DFT results

When the (10-10) surface of Mg3Y2Cu (#194) (15.2 Å film) is calculated with HSE06 (remark: doubtful: it includes the strain energy of another functional's geometry), the surface formation energy is 0.91 J/m2. When the (001) surface of Ti8Al (#139) (7.9 Å film) is calculated with HSE03 (remark: doubtful: it includes the strain energy of another functional's geometry), the surface formation energy is 1.86 J/m2. We ran PBEsol on the (001) surface of MgTaGe (#129) (14.0 Å film) and found that its surface formation energy is 0.94 J/m2. When the (010) surface of Cd2HgSe2Te (#8) (8.8 Å film) is calculated with PBEsol, the surface formation energy is 0.25 J/m2. We ran SevenNet-l3i5 (machine-learned potential) on the (11-20) surface of NiBiTe (#156) (16.0 Å film) and found that its surface formation energy is 0.46 J/m2. We ran SevenNet-l3i5 (machine-learned potential) on the (110) surface of LaSc2Ni (#123) (9.2 Å film) and found that its surface formation energy is 0.59 J/m2. When the (001) surface of Mn6Co5Ni (#71) (18.0 Å film) is calculated with BEEF-vdW (remark: doubtful: it includes the strain energy of another functional's geometry), the surface formation energy is 2.48 J/m2. We ran MACE-MPA-0 (machine-learned potential) on the (101) surface of RuNi4Al5 (#83) (10.7 Å film) and found that its surface formation energy is 2.17 J/m2. When the (001) surface of Ir2RhAl8 (#71) (11.4 Å film) is calculated with r2SCAN+SOC (remark: doubtful: it includes the strain energy of another functional's geometry), the surface formation energy is 1.82 J/m2. When the (11-20) surface of rhombohedral lanthanum cobalt manganite (10.9 Å film) is calculated with PBEsol, the surface formation energy is 1.13 J/m2. When the (10-10) surface of Pd6Ge2S (#189) (12.0 Å film) is calculated with r2SCAN+SOC (remark: doubtful: it includes the strain energy of another functional's geometry), the surface formation energy is 1.34 J/m2. We ran MS2 on the (11-20) surface of MgCd2Se3 (P-3m1) (7.9 Å film) (remark: doubtful: it includes the strain energy of another functional's geometry) and found that its surface formation energy is 0.56 J/m2.